tetragonal Sr₅Ba₂Sb₃O₂ in I4/mmm by r2SCAN+rVV10 → Ba atomic magnetic moment μ(Ba) 0.07 μB
eight-layer shifted hexagonal perovskite Nb₆CoBa₈O₂₄ by r2SCAN+U → Co atomic magnetic moment μ(Co) 2.65 μB
cubic PuLiFr₂Br₆ in Fm3̄m by r2SCAN+U → Pu atomic magnetic moment μ(Pu) 4.80 μB
Y3VB7 in Cmcm by DFT (r2SCAN) → V atomic magnetic moment μ(V) -0.06 μB
Rb2NaGdF6 in Fm-3m by DFT (r2SCAN) → Gd atomic magnetic moment μ(Gd) 6.83 μB
orthorhombic CoYbFrSe₃ in Cmcm by r2SCAN+rVV10 → Yb atomic magnetic moment μ(Yb) 0.60 μB
cubic UFr₂Br₆ in Fm3̄m by r2SCAN+U → U atomic magnetic moment μ(U) 1.96 μB
B2 MnV by DFT (r2SCAN) → V atomic magnetic moment μ(V) -1.96 μB, Mn atomic magnetic moment μ(Mn) 2.62 μB
tetragonal CuKAsO₄ in I4̄ by r2SCAN+U → Cu atomic magnetic moment μ(Cu) 0.74 μB, O atomic magnetic moment μ(O) 0.05 μB
monoclinic VPu₂Rb₂Se₆ in C2/m by r2SCAN+rVV10 → Pu atomic magnetic moment μ(Pu) 4.44 μB, V atomic magnetic moment μ(V) 2.11 μB
monoclinic NpPbNa₂Br₈ in P2/m by r2SCAN+U → Np atomic magnetic moment μ(Np) 3.00 μB
trigonal Mn₂NaCs₃Cl₉ in P3̄m1 by r2SCAN+U+rVV10 → Mn atomic magnetic moment μ(Mn) 4.19 μB